Computed values

Formula  Space group  Method  B_0 [GPa]
Sn2GeSiO8  C2/m, no. 12  PBEsol  225